Task: estimate the HSE06 result for Ag at an interstitial site in cubic SrTiO₃ [Pm3̄m] (remark: a lower state may be missing; less sure for a partly filled d or f shell; the host's gap is unsure; this method missed its lab check).
Answer: transition level above valence band (+3/+2) 1.27 eV, transition level below conduction band (+3/+2) 2.06 eV, transition level above valence band (+2/+1) 1.63 eV and transition level below conduction band (+2/+1) 1.70 eV

Task: estimate the r²SCAN ΔSCF on r²SCAN+rVV10 geometries result for a C atom (in C5HF6O2; bonded to O and 2 C; one of 2 alike) of reacted hexafluoroacetylacetone (enol) (split into C5HF6O2 (on Hf) and H (on O)) on fluorine-terminated m-HfO₂(001) with a bridging F density of 7.6 nm⁻² (coverage 0.95 per nm²) (remark: not checked against measurements; one of several forms of this termination; the surface is metastable, as it has a lower form; other products may be lower).
Answer: initial-state part of the C 1s shift (relative to C bonded to O and 2 C in gaseous Hhfac, a mean over 2 such atoms) 0.28 eV

Q: What does LAK ΔSCF on r²SCAN geometries give for a Ga atom (with a share of the trapped electrons; neighbours O at 1.89, 1.89 and 1.91 Å; nearest metal Ga at 2.38 Å; 1.74 Å from the defect) at an O vacancy holding one H (charge -1; as H on metal; the missing O was bonded to 2 Ga and 1 Zn; nearest metals Ga at 1.5 Å, Ga at 1.7 Å, Zn at 2.3 Å, Ga at 3.2 Å and Ga at 3.3 Å) in amorphous In-Ga-Zn oxide (In:Ga:Zn = 1:3:2) (remark: not checked against measurements; a learned potential made the glass; metals trap two of the electrons, and in HSE06 such forms are almost never as stable as charge +1; without the cell's charged background, about 0.2 eV higher per unit of positive charge)?
A: The core-level Ga 2p binding-energy shift (relative to its element's mean in the defect-free film) is -0.45 eV.

Task: estimate the LDA result for O-deficient orthorhombic Pca2_1 Hf₀.₅Zr₀.₅O₂ with uncompensated vacancies on 3.12% of the O sites ((001) film at -2% biaxial strain, one quasi-random Hf16Zr16O62 cell, single domain, axis 1 the long one and 3 along the polarization as counted from fluorite) (remark: not checked against measurements).
Answer: elastic constant C44 93 GPa, elastic constant C55 106 GPa and elastic constant C66 153 GPa

Q: What does HSE06 give for a defect pair of Y on the Al site and O on the N site in Al1 N1 (charge 0, spin 1/2, about C1 symmetry, nucleus: N with 4 Al at 1.86 to 1.91 Å, 1.91 Å from the atom with the most spin) (remark: this charge is never the stable one)?
A: The isotropic ¹⁴N hyperfine coupling a is 42.8 MHz, the axial ¹⁴N hyperfine coupling b (A∥ = a + 2b) is 2.56 MHz, the quadrupole coupling eQVzz/h of ¹⁴N is -0.25 MHz, the field-gradient asymmetry η is 0.19, the net spin on the atom (in its Voronoi cell) is 0.076 electrons and the net s spin on the atom (in its PAW sphere) is 0.014 electrons.

Task: estimate the rev-vdW-DF2 result for an ordered monolayer of the phosphonic acid C11H25O4P (R-PO(OH)2 → RPO3H* + ½ H2, R = 11-hydroxyundecyl) on bare Rh(111) surface (3.22 molecules per nm², 1 per cell) (remark: not checked against measurements).
Answer: reaction energy per molecule (from the uncoated surface and the gas, negative if favourable) -2.39 eV, reaction energy per area (from the uncoated surface and the gas, negative if favourable) -7.7 eV/nm² and work function of the uncoated surface 5.46 eV

Q: What does r2SCAN give for a defect pair of Y on the Zr site and Ge on the Zr site in baddeleyite (ZrO₂) (charge -1) (remark: such values missed their lab check)?
A: The initial-state O 1s binding-energy shift from the perfect crystal (one atom 0.8 Å from the defect's centre) is -0.26 eV, the initial-state O 1s binding-energy shift from the perfect crystal (one atom 2.2 Å from the defect's centre) is 0.06 eV, the initial-state O 1s binding-energy shift from the perfect crystal (one atom 2.4 Å from the defect's centre) is 0.07 eV, the initial-state O 1s binding-energy shift from the perfect crystal (one atom 2.5 Å from the defect's centre) is -0.34 eV, the initial-state O 1s binding-energy shift from the perfect crystal (one atom 3.0 Å from the defect's centre, the lower in value of 2 sorts there) is -0.52 eV and the initial-state O 1s binding-energy shift from the perfect crystal (one atom 3.0 Å from the defect's centre, the higher in value of 2 sorts there) is -0.25 eV.

Task: estimate the rev-vdW-DF2 result for CH₃CHO on Al/Ru-terminated RuAl(110).
Answer: C-O bond length within the adsorbate 1.38 Å

Task: estimate the r2SCAN result for Sr- and Nb-codoped o-ZrO₂ (Pca2₁), Sr at 3.12% and Nb at 6.25% of the cation sublattice (stress-free, one quasi-random Zr29Nb2SrO64 cell, uniform polarization reversal with oxygen crossing the cation planes, through Pbcm) (remark: not checked against measurements).
Answer: switching barrier 132.9 meV per formula unit, energy of the reversed state relative to the start, with the dopants left in place -1.0 meV per formula unit and spontaneous polarization (half the charge switched along c) 67.9 μC/cm²

Q: What does PBEsol on r²SCAN geometries give for vacancy-assisted Pd migration in N1 Ta1 [P6̄m2] (on N's site, paired with a vacancy of N) (remark: the same calculation in r2SCAN missed its lab check)?
A: The activation energy of diffusion at a fixed vacancy concentration is 2.73 eV.

Task: estimate the PBEsol result for (Zn, Hf) co-doped layered hexagonal AlN with 8.33% Zn and 8.33% Hf on the cation sites, layers held flat (clamped to the wurtzite phase's (0001) plane at -3% biaxial strain, one quasi-random Al40Zn4Hf4N48 cell) (remark: not checked against measurements).
Answer: energy relative to the wurtzite film 552.9 meV per formula unit

Q: What does ωB97M-V/SMD//B3LYP-D4 give for the Hf–N hydrolysis step in wet etching of surface-oxidized hafnium nitride by aqueous acid (H₃O⁺ on the HfF₃-NHHf(OH)₃ cluster) (3 further explicit waters, etchant at 1 mol/L, hydrolysis) (remark: this method missed its lab check; the metal has fewer neighbors than in many solids, so may react far more easily than its film; the metal may hold too few waters; ωB97M-V's barriers on metals are below measured ones; forms with a further bridge, which can be much lower, were left out)?
A: The Gibbs energy barrier at 25 °C (largest rise from the reactants or any minimum reached first) is 74.3 kJ/mol and the log10 of the Eyring rate per bond in s⁻¹ (25 °C, 1 mol/L of etchant) is -0.2.